With r2SCAN, we obtain for RaNiSi(103) (#62) (ISPIN = 1) a surface energy of 0.72 J/m².